Computed values

According to r²SCAN, distorted rutile MoO2 has a temperature coefficient of resistivity at 300 K of 0.50 % per K, a specific electrical resistance at 77 K of 1.7 μΩ cm, an electrical resistivity ρ at 300 K of a 8 nm wire oriented along the most favourable of the three axes of 53 μΩ cm, a current-weighted MFP at 300 K of 9.7 nm, a transport relaxation time τtr (Drude model, 300 K) of 23 fs and a Wiedemann–Franz estimate of κe at T = 300 K of 20 W/(m K).
At the r2SCAN with spin–orbit coupling level, electron carriers in Cs3O5Re in #63 shows a thermoelectric power at 300 K and a carrier density of 1e+18 cm⁻³ of -633 μV/K, a thermoelectric power at 300 K and a carrier density of 1e+19 cm⁻³ of -436 μV/K, a thermoelectric power at 300 K and a carrier density of 1e+20 cm⁻³ of -245 μV/K and a thermoelectric power at 300 K and a carrier density of 1e+21 cm⁻³ of -77 μV/K.
At the r2SCAN with spin–orbit coupling level, p-type conduction in O4PtS in #84 shows a peak relaxation-time-normalized power factor at 300 K of 14 ×10¹⁰ W/(m K² s), a peak relaxation-time-normalized power factor at 600 K of 21 ×10¹⁰ W/(m K² s) and a peak relaxation-time-normalized power factor at 900 K of 21 ×10¹⁰ W/(m K² s).
At the r2SCAN+rVV10 level, ordered WSe0.5S1.5 in #187 shows an average self-force constant of W of 426 N/m, an average self-force constant of Se of 221 N/m and an average self-force constant of S of 222 N/m.
According to HSE, α-Na2O4U has a high-frequency relative permittivity of 3.30, a refractive index n of 1.82, a birefringence magnitude of 0.386, a normal-incidence reflectivity from ε∞ of 0.084 and an electronic contribution to the polarizability of 10.0 Å³ per formula unit.
According to r²SCAN, AlCa2GeP in #11 (at T = 600 K) has a κL along a in a single 100 nm grain of 0.75 W/(m K), a lattice thermal conductivity κL of an individual 100 nm crystallite along the b axis of 1.3 W/(m K) and a lattice thermal conductivity along the c axis within a single 100 nm grain of 0.78 W/(m K).
At the r²SCAN level, O6Sc2Te in #150 (at T = 600 K) shows a cubic-to-harmonic force ratio in percent at classical thermal displacements of 19, a percent 4-phonon contribution to τ⁻¹ of heat-carrying phonons of 5 and a percentage of lattice thermal conductivity from wave-like tunnelling of 21.
At the r2SCAN+rVV10 level, Br2CY2 in #166 (at T = 300 K) shows a κL along a of 9.7 W/(m K), a b-axis lattice thermal conductivity of 9.7 W/(m K) and a κL,c of 1.3 W/(m K).